Calculated properties

Si0.5Ge0.5(100)-(2×1), with one H on each dimer atom, SiH2Cl2 adsorbed, 1.22 nm² cell, gas at 10 Pa by transition-state theory on HSE06-D3(BJ)//r2SCAN+rVV10 (remark: not checked against measurements; one random arrangement of the alloy) → log10(θ) at adsorption-desorption equilibrium for the intact molecule, 250 °C, reactions ignored -8.0
isolated neutral K–Co atom pair, lowest state found, impact parameter b = 0, vs. E_cm by scalar-relativistic LDA (remark: not checked against measurements) → minimum interatomic separation R_min in a collision at 1 eV 1.632 Å, minimum interatomic separation R_min in a collision at 3 eV 1.509 Å, minimum interatomic separation R_min in a collision at 10 eV 1.332 Å, minimum interatomic separation R_min in a collision at 30 eV 1.133 Å, minimum interatomic separation R_min in a collision at 100 eV 0.890 Å, minimum interatomic separation R_min in a collision at 300 eV 0.690 Å
gaseous C3F3⁻, singlet, anion of: trifluoropropargyl radical by ωB97X-D3(BJ) → shortest C–F bond length 1.367 Å, longest C–F bond distance 1.421 Å, shortest C–C bond distance 1.287 Å, maximum C-C bond length 1.328 Å
HZO (space group Pc, No. 7), diffusion of interstitial Cu, an ordered alloy, path: the lowest for long-range travel along one line, charge +2 by r2SCAN (remark: a rival form or path lies close; the supercell may bias an open shell's anisotropy; not checked against measurements) → strain derivative of the migration barrier for biaxial strain in the (001) plane (tensile positive) -44 meV/%, strain coefficient of the migration energy under uniaxial tension along [100] -22 meV/%
the reaction Al(C2H5)F2* → AlF2* + C2H5* on Al-terminated Al3Ti(110) by optB88-vdW//rev-vdW-DF2 (remark: this method puts whole depositions too far uphill) → surface reaction energy ΔE, each adsorbate in its own cell 0.54 eV
Al2Sc (space group Fd-3m, No. 227), Al interstitial (Al(i)) by RPBE (remark: not checked against measurements) → effective E_f of the defect in stoichiometric material at 300 °C 3.58 eV
IGZO (space group P2/m, No. 10), Li–Sn complex (Li(Zn)–Sn(In)), ordered cation distribution, stable (not metastable) configuration for each charge state by HSE06 (remark: the pair may not be bound; the supercell may bias an open shell's anisotropy; not checked against measurements) → variation in defect formation energy with Fermi level at the top of the valence band, charge state +1, isotropic volume change of -1.5% -16 meV, variation in defect formation energy with Fermi level at the top of the valence band, charge state +1, isotropic volume change of +1.5% 6 meV, change in defect formation energy at +2% biaxial strain in the (001) plane for charge state +1, with the Fermi level at the VBM 164 meV, ΔE^f (q = +1, E_F = E_v, σ ∥ [100], ε = -1%) -19 meV, ΔE^f (q = +1, E_F = E_v, σ ∥ [100], ε = +1%) 20 meV
α-cristobalite SiO2(101) with 4.9 single silanols per nm², reaction O-H* + SiMe3Cl + H2O → O-SiMe3* + HCl + H2O (first ligand exchange), 1.63 nm² cell by transition-state theory on r2SCAN+rVV10 (remark: this method missed its lab check on barriers) → log10(k/s⁻¹) from the adsorbed state at 100 °C -4.5, log10(k/s⁻¹) from the adsorbed state at 200 °C -1.3, log10(k/s⁻¹) from the adsorbed state at 300 °C 0.8, log10(k/s⁻¹) from the adsorbed state at 400 °C 2.3
amorphous Si3N4 with 4.3 NH2 and 4.3 NH per nm², MoO2Cl2 adsorbed on a full inhibitor layer of butanoic acid (bound by nPrCOOH + NH2* → C4H7O2* + NH3; 4.3 per nm²), 1.16 nm² cell by r2SCAN+rVV10 (remark: not checked against measurements; one patch of a glass that a learned potential made; the slab has a lower form) → adsorption energy for molecular (undissociated) adsorption, negative if favorable -0.97 eV
copper (space group Fm-3m, No. 225), isobaric, 4 GPa hydrostatic pressure by PBEsol → unit-cell parameter a 3.536 Å [expt.: Cu (fcc, Fm-3m) at ambient pressure: a = 3.608 Å (293 K)]
an interstitial H2 molecule in amorphous In-Ga-Zn oxide (In:Ga:Zn = 2:1:2) by DD-PBE0 (remark: a learned potential made the glass; not checked against measurements) → standard deviation over void-adjacent sites of the lowest single-step barrier for H2 dissociation into a metal-bound H and a hydroxyl in charge state 0 0.05 eV, std. dev. among sites neighboring voids of the lowest single-hop E_a for H2 migration (charge 0) 0.28 eV
silicon, Al–In complex (Al(Si)–In(Si)), net charge 0 e by r2SCAN (remark: such values missed their lab check; one k-point can split like atoms by about 0.3 eV; the frozen core may make Si's shifts 10 to 20% too large) → silicon 2p initial-state core-level shift (CLS) in binding energy with respect to the pristine crystal, for the one atom with the lower value among 2 inequivalent types 3.0 Å from the center of the defect -0.37 eV, initial-state ΔE_B(Si 2p) w.r.t. perfect crystal (avg. of 2 atoms at r = 3.0 Å from defect center, higher-valued of 2 site types at this r) -0.31 eV, Si 2p core-electron binding energy shift ΔCEBE referenced to defect-free bulk (initial-state model, mean of 3 atoms at a distance of 3.2 Å from the defect centre) -0.27 eV, Si 2p core-electron binding energy shift ΔCEBE referenced to defect-free bulk (initial-state model, mean of 2 atoms at a distance of 4.1 Å from the defect centre) -0.04 eV, Si 2p core-electron binding energy shift ΔCEBE referenced to defect-free bulk (initial-state model, mean of 3 atoms at a distance of 4.8 Å from the defect centre) 0.10 eV, Si 2p core-electron binding energy shift ΔCEBE referenced to defect-free bulk (initial-state model, mean of 3 atoms at a distance of 4.9 Å from the defect centre) 0.09 eV
amorphous In-Ga-O with In:Ga = 1:5, Ga atom (neighbours O at 1.81, 1.85, 1.90 and 2.00 Å; nearest metal Ga at 2.98 Å; 2.03 Å from the defect) at an O vacancy (charge +1; the missing O was bonded to 1 In and 2 Ga; nearest metals Ga at 1.8 Å, Ga at 2.0 Å, In at 2.1 Å, Ga at 3.6 Å and Ga at 3.6 Å) by r2SCAN (remark: a learned potential made the glass; this form is never the stable one in HSE06) → s-projected atomic spin population (PAW sphere) 0.004 electrons, p component of the local spin magnetization in the PAW sphere 0.007 electrons, d-orbital spin population in the atom's PAW sphere 0.005 electrons
hydrogen ad-atom on a single freestanding sheet of 2H-phase WS2 by dielectric-dependent range-separated hybrid r2SCAN → maximum stable charge state 1 e, q_min (stable charge states) -1 e
bare (110) face of molybdenum, reaction [CH3O3S]* + MoCl5 → Cl* + [CH3O3S]MoCl4* at a full inhibitor layer of methanesulfonic acid (bound by MeSO3H → CH3SO3* + ½ H2; 5.9 per nm²), less one molecule per cell,, 1.54 nm² surface unit cell, gas-phase pressure of 10 Pa by transition-state theory on rev-vdW-DF2//r2SCAN+rVV10 (remark: not checked against measurements; each molecule is taken to wait as the bound ion; from a constrained structure, not a true saddle; the adsorbed precursor is ionized, so this holds only at about one per cell; the reference layer relaxed to a lower form; the top may be a constrained point on the way into the layer; with estimated vibrations) → activation energy of the reaction from the adsorbed state, from the local Arrhenius slope at 400 °C 1.94 eV, log10 of the rate constant from the adsorbed state in s⁻¹ at 400 °C -2.6, log10 of the forward rate per site in s⁻¹ at 400 °C, ignoring the reverse reaction -2.6
O_i in amorphous In2O3, at a site where it rests at charge 0 as a peroxide ion, with O bonded to In at 2.22 Å, In at 2.28 Å, In at 2.34 Å, and O bonded to In at 2.15 Å, In at 2.51 Å, Fermi level at the conduction band minimum, against ½O2 by r2SCAN (remark: a learned potential made the glass; not checked against measurements, and a related check on crystals missed; one site in one model) → formation energy at charge 0 0.24 eV, formation energy at charge -2 -0.25 eV
polar orthorhombic (Pca21) ZrO2 with Ti on 6.25% of the cation sites, (001) film at -2% biaxial strain, one quasi-random Zr30Ti2O64 cell, uniform polarization reversal with the polar and spacer layers swapping roles by r2SCAN+rVV10 (remark: this method missed its lab check; real films switch at far lower fields) → intrinsic coercive field from the maximum slope of the switching path, forward 11.7 MV/cm, E_c,int from the path's maximum slope, backward direction 11.7 MV/cm
isolated neutral I–Os atom pair, lowest unrestricted SCF solution located by scalar-relativistic r2SCAN (remark: spin-contaminated, so the true ground state's may differ) → difference between the numbers of majority- and minority-spin electrons at 0.6 Å 1
Gd-substituted anatase TiO2 with 2 Gd on the Ti sublattice and 1 vacancy on the O sublattice per 8 f.u., space group P1, fully optimized lattice, most stable atomic arrangement found, axes referred to ideal anatase with a ≤ b by r2SCAN+rVV10 (remark: not checked against measurements; the anatase cell is probably only metastable; the anatase cell is partly reconstructed) → unit cell parameter a 3.552 Å, lattice parameter b 3.587 Å, c lattice parameter 10.758 Å, cell volume divided by the number of formula units 33.88 Å^3, largest departure of a unit-cell angle from 90° 7.4 degrees
gas-phase dissociation Se(tBu)Cl⁻ → Se(tBu) + Cl⁻ by ωB97M-V//ωB97X-D3(BJ) (remark: not checked against measurements) → dissociation energy at 0 K 0.60 eV
perovskite polymorph of SrTiO3, (111) film clamped to the lattice of SrRuO3, space group Cc, pseudocubic axes a ≤ b ≤ c, single domain at 0 K and fixed strain by r2SCAN+rVV10 with PBEsol's Born charges and ε∞ (remark: this method missed its lab check; functionals disagree over twofold along one direction; functionals disagree on whether it's polar; the cell is polar, so this may be a frozen ferroelectric's response; omits the quantum motion that keeps real SrTiO3 non-polar) → smallest principal static dielectric constant ε_s,min 240, principal static dielectric constant ε_2 (ε_1 ≤ ε_2 ≤ ε_3) 620, largest eigenvalue of the static dielectric tensor 640
PZO (space group Pbam, No. 55), Mg substitutional on Pb (Mg(Pb)), at the 4g position with 4 O nearest neighbors at 2.50 Å on average by r2SCAN (remark: this charge state isn't settled) → nearest-neighbor Mg-O distance (charge state +1) 2.03 Å, off-center displacement of Mg (charge state +1) 0.56 Å, nearest-neighbor Mg-O distance (charge state 0) 2.01 Å, off-center displacement of Mg (charge state 0) 0.55 Å, nearest-neighbor Mg-O distance (charge state -2) 2.02 Å, off-center displacement of Mg (charge state -2) 0.56 Å
sinoite (disilicon dinitride oxide), nitrogen–silicon divacancy (V(N)–V(Si)), charge +1, spin 1, about C1 symmetry, nucleus: O with 2 Si at 1.62 to 1.63 Å, 2.62 Å from the atom with the most spin by HSE06 → ¹⁷O hyperfine coupling (A_xx + A_yy + A_zz)/3 -3.42 MHz, axial component of the ¹⁷O hyperfine tensor, (A∥ − A_iso)/2 -3.77 MHz, e²qQ/h for ¹⁷O -5.26 MHz, asymmetry parameter of the electric-field-gradient (EFG) tensor 0.17, integrated spin magnetization in the atom's Voronoi volume 0.040 electrons, s-projected spin magnetization within the atom's PAW sphere 0.001 electrons
HF on p(2×1)-O/W(110), 0.5 ML O in threefold hollows, molecular adsorption, coverage 0.88 nm⁻² by rev-vdW-DF2 (remark: not checked against measurements) → energy of adsorption, negative when adsorption is favorable -0.32 eV